monoclinic LaTaO4 (space group P21/c), (001) surface, 3.8 Å film by DFT (PBEsol) -> surface energy σ 0.79 J/m^2
antifluorite Mg2C, (1 1 0) face, 15.3 Å film by DFT (PBEsol) -> surface energy σ 1.45 J/m^2
InAl4AsSb4 (space group R3m), (11-20) surface, 4.3 Å film by DFT (PBEsol) -> surface energy σ 0.48 J/m^2
Ti2Ni (space group I4/mcm), (1 0 0) face, 11.9 Å film by DFT (PBEsol) -> surface energy σ 2.27 J/m^2
Pt5Zn2Al (space group Pbam), (1 0 0) face, 5.4 Å film by r2SCAN+SOC (remark: doubtful: it includes the strain energy of another functional's geometry) -> surface energy σ 1.92 J/m^2
ZrRh5Al4 (space group P4/mmm), (101) surface, 8.7 Å film by vdW-DF3-opt1 (remark: doubtful: it includes the strain energy of another functional's geometry) -> surface energy σ 2.67 J/m^2
K2PtH4 (space group P42/mnm), (100) surface, 5.6 Å film by DFT-LDA (remark: doubtful: it includes the strain energy of another functional's geometry) -> surface energy σ 0.26 J/m^2
ordered V2In0.5Ga0.5C (space group P-6m2), (11-20) face, 4.4 Å film by HSEsol (remark: doubtful: it includes the strain energy of another functional's geometry) -> surface energy σ 2.41 J/m^2
La2Pt2In (space group P4/mbm), (1 0 0) face, 11.8 Å film by MS0 (remark: doubtful: it includes the strain energy of another functional's geometry) -> surface energy σ 1.21 J/m^2
beta-PbO2 (space group P42/mnm), (0 0 1) face, 5.1 Å film by SCAN (remark: doubtful: it includes the strain energy of another functional's geometry) -> surface energy σ 1.55 J/m^2
CaBiS2Br (space group C2/m), (0 1 0) face, 4.0 Å film by DFT (PBEsol) -> surface energy σ 0.33 J/m^2
WAlO4 (space group P21/c), (010) surface, 6.8 Å film by HSE06 hybrid DFT (remark: doubtful: it includes the strain energy of another functional's geometry) -> surface energy σ 0.98 J/m^2
CsTlCu2Cl4 (space group I222), (1 0 0) face, 14.7 Å film by DFT (PBEsol) -> surface energy σ 0.12 J/m^2
ScPd6Ga2 (space group C2/m), (1 0 0) face, 7.6 Å film by DFT (PBEsol) -> surface energy σ 1.56 J/m^2
Ru3Ga2Al (space group Cmmm), (1 0 0) face, 4.2 Å film by HSE06 hybrid DFT (remark: doubtful: it includes the strain energy of another functional's geometry) -> surface energy σ 2.27 J/m^2
Sr3BeN2O (space group P4/mmm), (1 1 0) face, 10.6 Å film by BEEF-vdW (remark: doubtful: it includes the strain energy of another functional's geometry) -> surface energy σ 0.57 J/m^2
Cr4Al (space group I4/m), (1 1 0) face, 18.1 Å film by DFT (PBEsol) -> surface energy σ 3.72 J/m^2
Ta4Pt (space group I4/m), (1 0 0) face, 10.6 Å film by HSE06 hybrid DFT (remark: doubtful: it includes the strain energy of another functional's geometry) -> surface energy σ 2.65 J/m^2
YAgSn (space group P63mc), (10-10) surface, 16.2 Å film by r2SCAN-L (remark: doubtful: it includes the strain energy of another functional's geometry) -> surface energy σ 1.24 J/m^2
WNi2 (space group P6/mmm), (10-10) face, 10.5 Å film by MACE-MPA-0 (machine-learned potential) -> surface energy σ 2.77 J/m^2
Ir2Co3Ag (space group P3m1), (11-20) face, 8.0 Å film by SevenNet-0 (machine-learned potential) -> surface energy σ 2.01 J/m^2
In2Ga2AlAs5 (space group I-4m2), (100) surface, 4.1 Å film by r2SCAN meta-GGA -> surface energy σ 0.54 J/m^2
YScRhPt (space group P4mm), (110) surface, 7.0 Å film by HSE06 hybrid DFT (remark: doubtful: it includes the strain energy of another functional's geometry) -> surface energy σ 1.26 J/m^2
Ag7Cu3 (space group P4mm), (1 1 0) face, 4.0 Å film by DFT-LDA (remark: doubtful: it includes the strain energy of another functional's geometry) -> surface energy σ 1.42 J/m^2
Ba2Y2Ge2O (space group I4/mmm), (1 0 0) face, 9.3 Å film by DFT (PBEsol) -> surface energy σ 0.94 J/m^2
Ba2AuCu (space group Amm2), (0 1 0) face, 6.8 Å film by HSE06 hybrid DFT (remark: doubtful: it includes the strain energy of another functional's geometry) -> surface energy σ 0.53 J/m^2
Na4GaI5 (space group C2/m), (1 1 0) face, 8.6 Å film by PET-OMat-S (machine-learned potential) -> surface energy σ 0.18 J/m^2
RhPd4 (space group R-3m), (10-11) face, 7.1 Å film by rev-vdW-DF2 (remark: doubtful: it includes the strain energy of another functional's geometry) -> surface energy σ 2.04 J/m^2
MgIn2As2 (space group P63/mmc), (11-20) face, 8.1 Å film by DFT-LDA (remark: doubtful: it includes the strain energy of another functional's geometry) -> surface energy σ 0.73 J/m^2
TaMo2 (space group P4/mmm), (1 1 0) face, 4.5 Å film by r2SCAN meta-GGA -> surface energy σ 2.99 J/m^2
TiFe2Co5 (space group I4/mmm), (1 0 0) face, 7.7 Å film by DFT (PBEsol) (remark: doubtful) -> surface energy σ 2.61 J/m^2
RhPdZnGa (space group F-43m), (1 1 0) face, 4.2 Å film by r2SCAN meta-GGA -> surface energy σ 1.44 J/m^2